Calculated properties

harmonic transition-state theory on RPBE//rev-vdW-DF2 run on reaction SiHF3* → SiF3* + H* on Si-terminated ZrSi2(021) (axes c < a < b) finished: log10 k_f(200 °C) in s⁻¹ = 7.1, log10 k_f(300 °C) in s⁻¹ = 7.9, log10 k_f(400 °C) in s⁻¹ = 8.5, 300 °C reverse rate constant per site at unit coverages, log10(k/s⁻¹) = 2.0, log10 of the reaction probability per incident gas molecule at 300 °C = -8.1
harmonic transition-state theory on r2SCAN+rVV10//rev-vdW-DF2 run on H-abstraction step Mo((CH3)3CN)2(N(CH3)2)2* → Mo(CH3C(CH2)(CH3)N)((CH3)3CN)(N(CH3)2)2* + H* on Mo(110) with a CO precoverage of 9.1 per nm², in-plane cell area 1.75 nm² (remark: the same calculation in rev-vdW-DF2 missed its lab check on clean surfaces' barriers; the barrier may be far too high, as the path may not begin at the reactant's lowest pose; may be too fast, as any rise to the separated fragments isn't counted) finished: log10 k_f(200 °C) in s⁻¹ = -0.7, log10 k_f(300 °C) in s⁻¹ = 2.0, log10 k_f(400 °C) in s⁻¹ = 3.9, common logarithm of the reaction probability per surface collision from the gas phase at 300 °C, layer blocking not included = -7.7
harmonic transition-state theory on RPBE//rev-vdW-DF2 run on SiIOCH(CH3)2* dissociation into CH3CH(CH3)O* and SiI* on the Si/Ti-terminated Ti5Si3(0001) surface (remark: the program warned about an electronic state; the barrier may be too low, as DFT didn't follow the whole path) finished: log10 k_f(200 °C) in s⁻¹ = 8.4, log10 k_f(300 °C) in s⁻¹ = 9.2, log10 k_f(400 °C) in s⁻¹ = 9.8, 300 °C reverse rate constant per site at unit coverages, log10(k/s⁻¹) = 4.9
harmonic transition-state theory on optB88-vdW//rev-vdW-DF2 run on the reaction CH3CH2I* → CH3CHI* + H* on Rh(111) precovered with 6.0 Cl per nm², 1.01 nm² cell (remark: the same calculation in rev-vdW-DF2 missed its lab check on clean surfaces' barriers) finished: log10 k_f(200 °C) in s⁻¹ = 2.2, log10 k_f(300 °C) in s⁻¹ = 4.0, log10 k_f(400 °C) in s⁻¹ = 5.2, 300 °C reverse rate constant per site at unit coverages, log10(k/s⁻¹) = 7.5
harmonic transition-state theory on RPBE//rev-vdW-DF2 run on reaction Al(CH3CH(CH2)CH3)2(CH3O)* → Al(CH3CH(CH2)CH3)(CH3O)* + CH3CH(CH2)CH3* on Al-terminated D023-ZrAl3(110) (remark: no saddle, as the path falls straight to the products) finished: log10 k_f(200 °C) in s⁻¹ = 12.8, log10 k_f(300 °C) in s⁻¹ = 12.8, log10 k_f(400 °C) in s⁻¹ = 12.8, 300 °C reverse rate constant per site at unit coverages, log10(k/s⁻¹) = 7.0, log10 of the reaction probability per incident gas molecule at 300 °C = -1.7
harmonic transition-state theory on optB88-vdW//rev-vdW-DF2 run on reaction Hf(N(CH3)2)3(NH3)(Cp)* → Hf(HN(CH3)2)(N(CH3)2)2(NH2)(Cp)* on Hf/N-terminated HfN(100) (remark: the same calculation in rev-vdW-DF2 missed its lab check on barriers; a much lower path may exist) finished: log10 k_f(200 °C) in s⁻¹ = -5.1, log10 k_f(300 °C) in s⁻¹ = -1.9, log10 k_f(400 °C) in s⁻¹ = 0.3, log10 of the reverse rate constant in s⁻¹ at 300 °C = -8.9
harmonic transition-state theory on rev-vdW-DF2 run on reaction Cu(cyclo[CH2CH2CHCHCH2CHCHCH])* → Cu* + cyclo[CH2CH2CHCHCH2CHCHCH]* on Al/Cu-terminated θ-CuAl2(101) (remark: this method missed its lab check on barriers; the saddle has no imaginary mode on a rigid slab; the surface itself rearranges) finished: log10 k_f(200 °C) in s⁻¹ = 6.5, log10 k_f(300 °C) in s⁻¹ = 7.4, log10 k_f(400 °C) in s⁻¹ = 8.1, 300 °C reverse rate constant per site at unit coverages, log10(k/s⁻¹) = 7.7
harmonic transition-state theory on rev-vdW-DF2 run on SiHBr3* → SiHBr2* + Br* on the Si/Ti-terminated C54-TiSi2(131) surface (lattice parameters a < b < c) (remark: this method missed its lab check on barriers; it probably has a faster way to split; further bonds break past the saddle) finished: log10 k_f(200 °C) in s⁻¹ = 12.8, log10 k_f(300 °C) in s⁻¹ = 12.8, log10 k_f(400 °C) in s⁻¹ = 12.9, 300 °C reverse rate constant per site at unit coverages, log10(k/s⁻¹) = -7.8, log10 of the reaction probability per incident gas molecule at 300 °C = 0.0
harmonic transition-state theory on r2SCAN+rVV10//rev-vdW-DF2 run on reaction Ir(MeCp)(cod)* + O* → Ir(cod)* + cyclo[C(CH3)CH(O)CHCHCH]* on Ir(100), cod: 1,5-cyclooctadiene (remark: the same calculation in rev-vdW-DF2 missed its lab check on barriers; the path may rise further; only an estimate, as no saddle converged) finished: log10(k_f/s⁻¹) at 200 °C, per site at unit coverages = 13.0, log10(k_f/s⁻¹) at 300 °C, per site at unit coverages = 13.1, log10(k_f/s⁻¹) at 400 °C, per site at unit coverages = 13.1, 300 °C reverse rate constant per site at unit coverages, log10(k/s⁻¹) = -17.2
harmonic transition-state theory on optB88-vdW//rev-vdW-DF2 run on dissociation of Al(CH3CH(CH2)CH3)3Cl* into Al(CH3CH(CH2)CH3)2Cl* and CH3CH(CH2)CH3* on Al/Ru-terminated RuAl(110) (remark: the same calculation in rev-vdW-DF2 missed its lab check on barriers; a lower path, on which other bonds change too, may exist) finished: log10 k_f(200 °C) in s⁻¹ = 6.3, log10 k_f(300 °C) in s⁻¹ = 7.5, log10 k_f(400 °C) in s⁻¹ = 8.4, 300 °C reverse rate constant per site at unit coverages, log10(k/s⁻¹) = -2.0
harmonic transition-state theory on optB88-vdW//rev-vdW-DF2 run on I loss from SiI3* to give SiI2* and I* on the Si-terminated (210) facet of HfSi (axis convention b < c < a) (remark: the same calculation in rev-vdW-DF2 missed its lab check on barriers; an adsorbate has partly split; further bonds break past the saddle) finished: log10 k_f(200 °C) in s⁻¹ = 12.2, log10 k_f(300 °C) in s⁻¹ = 12.2, log10 k_f(400 °C) in s⁻¹ = 12.2
harmonic transition-state theory on rev-vdW-DF2 run on the reaction Ru(C2H5)Cp(CO)2* + O* → Ru(cyclo[CCHCHCHCH])(C2H5)(CO)2* + OH* on Ru(0001) precovered with 5.0 O per nm², 1.59 nm² cell (remark: this method missed its lab check on clean surfaces' barriers; may be too fast, as any rise to the separated fragments isn't counted) finished: log10(k_f/s⁻¹) at 200 °C, per site at unit coverages = 3.9, log10(k_f/s⁻¹) at 300 °C, per site at unit coverages = 5.4, log10(k_f/s⁻¹) at 400 °C, per site at unit coverages = 6.5
harmonic transition-state theory on optB88-vdW//rev-vdW-DF2 run on reaction Co(iPr-dad)2* → Co(CH3CH(CH3)NCHCNCH(CH3)CH3)(iPr-dad)* + H* on Si-terminated CoSi2(111) precovered with 0.7 iPr-dad per nm², 1.49 nm² cell, iPr-dad: 1,4-diisopropyl-1,4-diazabutadiene (remark: the same calculation in rev-vdW-DF2 missed its lab check on clean surfaces' barriers; may be too fast, as any rise to the separated fragments isn't counted) finished: log10 k_f(200 °C) in s⁻¹ = 0.5, log10 k_f(300 °C) in s⁻¹ = 2.3, log10 k_f(400 °C) in s⁻¹ = 3.6
harmonic transition-state theory on RPBE//rev-vdW-DF2 run on reaction Ta(CH3)3Cl2* + H* → Ta(CH3)2Cl2* + CH4* on Si-terminated TaSi2(10-12) precovered with 13.8 H per nm², in-plane cell area 1.53 nm² (remark: the surface itself rearranges; the layer rearranges into a higher form than its reference, and a lower one may exist; may be too fast, as any rise to the separated fragments isn't counted) finished: log10(k_f/s⁻¹) at 200 °C, per site at unit coverages = -6.7, log10(k_f/s⁻¹) at 300 °C, per site at unit coverages = -3.4, log10(k_f/s⁻¹) at 400 °C, per site at unit coverages = -1.1
harmonic transition-state theory on RPBE//rev-vdW-DF2 run on Al(N(CH3)2)2(C5H5)_ads → Al(N(CH3)2)2_ads + C5H5_ads on the Al-terminated NiAl (100) surface (remark: an adsorbate's ring lies on the surface, and has nearly left its metal) finished: log10 k_f(200 °C) in s⁻¹ = 8.8, log10 k_f(300 °C) in s⁻¹ = 10.0, log10 k_f(400 °C) in s⁻¹ = 10.9
harmonic transition-state theory on RPBE//rev-vdW-DF2 run on reaction Al(C2H5)2(EtCp)* → Al(C2H5)(EtCp)* + C2H5* on Al-terminated Ni2Al3(10-11) (remark: an adsorbate's ring lies on the surface, and has nearly left its metal) finished: log10 k_f(200 °C) in s⁻¹ = 3.4, log10 k_f(300 °C) in s⁻¹ = 4.9, log10 k_f(400 °C) in s⁻¹ = 6.0, 300 °C reverse rate constant per site at unit coverages, log10(k/s⁻¹) = -0.5
harmonic transition-state theory on optB88-vdW//rev-vdW-DF2 run on Si3H8(a) → SiH3SiH2SiH2(a) + H(a) on Si-terminated t-MoSi2(112) predosed to a coverage of 14.5 F atoms/nm², in-plane cell area 1.24 nm² (remark: the same calculation in rev-vdW-DF2 missed its lab check on clean surfaces' barriers; the surface itself rearranges; the layer rearranges into a lower form than its reference; the layer has a lower arrangement that the search missed; the barrier may be far too high, as the path may not begin at the reactant's lowest pose; counts from the reactant's rearranged layer; the top may be too high, as its layer is in a higher form than the reactant's; may include a further rebuilding of the surface) finished: log10 k_f(200 °C) in s⁻¹ = -6.6, log10 k_f(300 °C) in s⁻¹ = -3.4, log10 k_f(400 °C) in s⁻¹ = -1.1
harmonic transition-state theory on r2SCAN+rVV10//rev-vdW-DF2 run on reaction Ni(Me-amd)2* + H* → Ni(Me-amd)* + HMe-amd* on Ni/Si-terminated NiSi(111) precovered with 2.6 H per nm², 1.54 nm² cell, HMe-amd: N,N'-dimethylacetamidine, Me-amd: N,N'-dimethylacetamidinate (remark: the same calculation in rev-vdW-DF2 missed its lab check on clean surfaces' barriers; the layer rearranges into a higher form than its reference, and a lower one may exist; may be too fast, as any rise to the separated fragments isn't counted) finished: log10(k_f/s⁻¹) at 200 °C, per site at unit coverages = 0.2, log10(k_f/s⁻¹) at 300 °C, per site at unit coverages = 2.5, log10(k_f/s⁻¹) at 400 °C, per site at unit coverages = 4.1
harmonic transition-state theory on RPBE//rev-vdW-DF2 run on dissociation of adsorbed SiH3N(CH3)2 into adsorbed SiH2N(CH3)2 and H on Co/Si-terminated CoSi(100) at a preadsorbed Si coverage of 13.7 nm⁻², in-plane cell area 1.17 nm² (remark: may be too fast, as any rise to the separated fragments isn't counted) finished: log10 k_f(200 °C) in s⁻¹ = 4.4, log10 k_f(300 °C) in s⁻¹ = 5.8, log10 k_f(400 °C) in s⁻¹ = 6.8, log10 of the reaction probability per incident gas molecule at 300 °C = -12.5